Calculations on ReNaKRbO<sub>4</sub> [I-4, no. 82] with MACE-MPA-0 (machine-learned potential) (remark: doubtful: the cell and its end members may not have kept one structure) yield an E<sub>mix</sub> (ref. RbK<sub>2</sub>ReO<sub>4</sub> and RbNa<sub>2</sub>ReO<sub>4</sub>, both I-4) of -20.66 meV/atom.